Calculated properties

Compound; Space group; Theory; Remark; Result
GaIn; #123; SCAN; doubtful; mean magnitude of the group velocity on the Fermi surface 15.46 10⁵ m/s
AlGa3NPSb2; #6; MACE-MPA-0 (machine-learned potential); doubtful: it relaxed to a cell whose proportions differ from the given one's by over 8%; "v_t (polycrystal) 2.147 km/s; Debye temperature (elastic) 258.9 K"